Calculated properties

orthorhombic TlRhPaS$_3$ (space group Cmcm) by r2SCAN -> states at the Fermi level per eV per atom of its element (Tl 6s) 0.009, states at the Fermi level per eV per atom of its element (Tl 6p) 0.013, states at the Fermi level per eV per atom of its element (Rh 4d) 0.50, states at the Fermi level per eV per atom of its element (Pa 6d) 0.033, states at the Fermi level per eV per atom of its element (Pa 5f) 0.17, states at the Fermi level per eV per atom of its element (S 3p) 0.062
hexagonal Mn$_4$ZnC$_2$P (space group P$\bar{6}$m2) by r2SCAN -> states at the Fermi level per eV per atom of its element (Mn 3d) 0.24, states at the Fermi level per eV per atom of its element (Zn 3d) 0.006, states at the Fermi level per eV per atom of its element (C 2p) 0.030, states at the Fermi level per eV per atom of its element (P 3p) 0.067
hexagonal TaNiZn (space group P$\bar{6}$2m) by r2SCAN -> states at the Fermi level per eV per atom of its element (Ta 5d) 0.63, states at the Fermi level per eV per atom of its element (Ni 3d) 0.50, states at the Fermi level per eV per atom of its element (Zn 3d) 0.011
tetragonal MgPd$_5$Se (space group P4/mmm) by r2SCAN -> states at the Fermi level per eV per atom of its element (Pd 4d) 0.29, states at the Fermi level per eV per atom of its element (Se 4p) 0.51
tetragonal Cu$_2$ZnInS$_4$ (space group I$\bar{4}$2m) by r2SCAN -> states at the Fermi level per eV per atom of its element (Cu 3d) 0.98, states at the Fermi level per eV per atom of its element (Zn 3d) 0.031, states at the Fermi level per eV per atom of its element (In 5s) 0.006, states at the Fermi level per eV per atom of its element (In 5p) 0.030, states at the Fermi level per eV per atom of its element (S 3p) 0.57
monoclinic Ca$_2$Pd$_2$Cu (space group C2/c) by r2SCAN -> states at the Fermi level per eV per atom of its element (Ca 3d) 0.23, states at the Fermi level per eV per atom of its element (Pd 4d) 0.097, states at the Fermi level per eV per atom of its element (Cu 3d) 0.079
orthorhombic Y$_2$ZnGa$_3$ (space group Imm2) by r2SCAN -> states at the Fermi level per eV per atom of its element (Y 4d) 0.93, states at the Fermi level per eV per atom of its element (Zn 3d) 0.017, states at the Fermi level per eV per atom of its element (Ga 4s) 0.014, states at the Fermi level per eV per atom of its element (Ga 4p) 0.26
TiRhIrIn (space group I-4m2) by r2SCAN -> states at the Fermi level per eV per atom of its element (Ti 3d) 0.42, states at the Fermi level per eV per atom of its element (Rh 4d) 0.25, states at the Fermi level per eV per atom of its element (Ir 5d) 0.20, states at the Fermi level per eV per atom of its element (In 5s) 0.016, states at the Fermi level per eV per atom of its element (In 5p) 0.14
tetragonal LaRuGeF (space group P4/nmm) by r2SCAN -> states at the Fermi level per eV per atom of its element (La 5d) 0.26, states at the Fermi level per eV per atom of its element (La 4f) 0.067, states at the Fermi level per eV per atom of its element (Ru 4d) 0.45, states at the Fermi level per eV per atom of its element (Ge 4s) 0.037, states at the Fermi level per eV per atom of its element (Ge 4p) 0.23, states at the Fermi level per eV per atom of its element (F 2p) 0.020
tetragonal Y$_2$Sc$_2$Ge$_2$C (space group I4/mmm) by r2SCAN -> states at the Fermi level per eV per atom of its element (Y 4d) 0.11, states at the Fermi level per eV per atom of its element (Sc 3d) 0.050, states at the Fermi level per eV per atom of its element (Ge 4s) 0.001, states at the Fermi level per eV per atom of its element (Ge 4p) 0.019, states at the Fermi level per eV per atom of its element (C 2p) 0.014
orthorhombic Ca$_2$CoRh$_2$ (space group Immm) by r2SCAN -> states at the Fermi level per eV per atom of its element (Ca 3d) 0.15, states at the Fermi level per eV per atom of its element (Co 3d) 0.71, states at the Fermi level per eV per atom of its element (Rh 4d) 0.45
tetragonal La$_2$CoGaBi (space group P4/mmm) by r²SCAN+rVV10 -> states at the Fermi level per eV per atom of its element (Bi 6p) 0.15